{"formula": "Ag6AuSn", "sg": "Pmm2", "xc": "DFT-r2SCAN", "free-carrier plasma energy without interband screening [eV]": 6.35, "minimum unscreened ħω_p over polarizations [eV]": 5.36, "localized surface plasmon resonance quality factor −ε1/ε2 at 633 nm": 1.6, "solar-weighted absorptance of an optically thick sample [%]": 22, "fraction of daylight transmitted by a 10-nm-thick film [%]": 32, "hyperbolic window width [eV]": 0.00}
{"formula": "NiH2F6", "sg": "C2/c", "xc": "r²SCAN+U", "net spin moment [μB per atom]": 0.00}
{"formula": "Sc2RhAg", "sg": "P4/mmm", "xc": "DFT-r2SCAN", "Sc 3d PDOS per atom integrated over occupied states": 1.8, "centroid of the occupied Sc 3d PDOS (EF = 0) [eV]": -2.27, "Rh 4d PDOS per atom integrated over occupied states": 8.4, "centroid of the occupied Rh 4d PDOS (EF = 0) [eV]": -3.01, "Ag 4d PDOS per atom integrated over occupied states": 9.7, "centroid of the occupied Ag 4d PDOS (EF = 0) [eV]": -5.41}
{"formula": "CuNO3 (copper(I) nitrate)", "sg": "R-3c", "xc": "DFT-r2SCAN", "Cu 3d PDOS per atom integrated over occupied states": 9.7, "centre of gravity of the occupied Cu 3d states with respect to the top of the valence band [eV]": -1.06, "N 2p PDOS per atom integrated over occupied states": 1.9, "centre of gravity of the occupied N 2p states with respect to the top of the valence band [eV]": -10.26, "O 2p PDOS per atom integrated over occupied states": 4.3, "centre of gravity of the occupied O 2p states with respect to the top of the valence band [eV]": -6.04}
{"formula": "W3CrP8", "sg": "Cm", "xc": "DFT-r2SCAN", "volume per atom [Å³/atom]": 14.4}
{"formula": "Rb7NaSi8", "sg": "Pa-3", "xc": "DFT-r2SCAN", "energy above the ground-state hull [meV/atom]": 0.0, "atomization energy per atom [eV/atom]": 2.86, "density [g/cm^3]": 2.51}
{"formula": "CsRbZnI4", "sg": "P2_1/m", "xc": "r²SCAN+rVV10", "energy above the ground-state hull [meV/atom]": 0.0, "atomization energy per atom [eV/atom]": 2.64, "density [g/cm^3]": 4.33, "energy of formation including the spin-orbit interaction [eV/atom]": -1.321}
{"formula": "BaMg4Ga2", "sg": "Cmmm", "xc": "DFT-r2SCAN", "wavelength at the reflectance minimum [nm]": 480, "reflectance at the dip minimum [%]": 59}
{"formula": "CaCuO2", "sg": "Cmmm", "xc": "DFT-HSE06", "calculated Eg^dir [eV]": 0.93}
{"formula": "MoCrNi14", "sg": "P4/mmm", "xc": "DFT-r2SCAN", "partial DOS of Mo 4d states at EF per eV and Mo atom": 0.75, "partial DOS of Cr 3d states at EF per eV and Cr atom": 1.06, "partial DOS of Ni 3d states at EF per eV and Ni atom": 1.15}
{"formula": "ZrTa2C2", "sg": "Immm", "xc": "DFT-r2SCAN", "elastic constant C44 [GPa]": 89.1, "elastic constant C55 [GPa]": 171, "elastic constant C66 [GPa]": 138}
{"formula": "SmNiIn", "sg": "P-62m", "xc": "DFT-r2SCAN", "avg. Im ε_inter for λ from 800 to 2500 nm": 29}